DFT results

Ir$_3$Ni$_{13}$ [#38]; r2SCAN meta-GGA; elongation of the equilibrium crystal shape: 1.01; Wulff shape flatness: 1.01; average surface energy of the equilibrium crystal shape: 2.232 J m⁻²; energy of formation for a particle 5 nanometres in size: 0.224 eV atom⁻¹; particle sphericity from the Wulff construction: 0.93
GdThBi2 [R-3m]; r2SCAN meta-GGA; elongation of the equilibrium crystal shape: 1; Wulff shape flatness: 1; average surface energy of the equilibrium crystal shape: 0.56 J m⁻²; energy of formation for a particle 5 nanometres in size: -0.754 eV atom⁻¹
rhombohedral Al$_4$C$_3$; r2SCAN meta-GGA; elongation of the equilibrium crystal shape: 1; Wulff shape flatness: 1.24; surface area fraction of the dominant form on the equilibrium crystal shape: 60 %; average surface energy of the equilibrium crystal shape: 1.472 J m⁻²; energy of formation for a particle 5 nanometres in size: -0.069 eV atom⁻¹; particle sphericity from the Wulff construction: 0.84
CSc$_4$Sn$_2$ [#139]; r2SCAN meta-GGA; elongation of the equilibrium crystal shape: 1; Wulff shape flatness: 1.966; surface area fraction of the dominant form on the equilibrium crystal shape: 52 %; average surface energy of the equilibrium crystal shape: 1.06 J m⁻²; energy of formation for a particle 5 nanometres in size: -0.647 eV atom⁻¹; particle sphericity from the Wulff construction: 0.81
Ca4Cu3Zn2P5 [P63/mmc]; r2SCAN+rVV10; elongation of the equilibrium crystal shape: 1; Wulff shape flatness: 1.74; average surface energy of the equilibrium crystal shape: 1.116 J m⁻²; energy of formation for a particle 5 nanometres in size: -0.769 eV atom⁻¹
Ir$_3$S$_8$ [#148]; r2SCAN+rVV10; elongation of the equilibrium crystal shape: 1.11; Wulff shape flatness: 1; surface area fraction of the dominant form on the equilibrium crystal shape: 33 %; average surface energy of the equilibrium crystal shape: 1.125 J m⁻²; energy of formation for a particle 5 nanometres in size: -0.315 eV atom⁻¹; particle sphericity from the Wulff construction: 0.96
BGaTa$_4$ [#124]; r2SCAN meta-GGA; elongation of the equilibrium crystal shape: 1.01; Wulff shape flatness: 1; surface area fraction of the dominant form on the equilibrium crystal shape: 29 %; average surface energy of the equilibrium crystal shape: 2.94 J m⁻²; energy of formation for a particle 5 nanometres in size: -0.150 eV atom⁻¹; particle sphericity from the Wulff construction: 0.97
SiTeY$_2$ [#141]; r2SCAN meta-GGA; elongation of the equilibrium crystal shape: 1.16; Wulff shape flatness: 1; surface area fraction of the dominant form on the equilibrium crystal shape: 49 %; average surface energy of the equilibrium crystal shape: 0.64 J m⁻²; energy of formation for a particle 5 nanometres in size: -1.093 eV atom⁻¹; particle sphericity from the Wulff construction: 0.86